DFT results

Formula; Method; Remark; Energy at the step's foot relative to the terrace [eV]
single Ti adatom at a close-packed step on the Cu(100) surface; r2SCAN+rVV10; -; -0.663
W monomer at an A step (square microfacet) on Al(111); r2SCAN+rVV10; the adatom is metastable, as it's lower once it enters or rearranges the surface; -1.892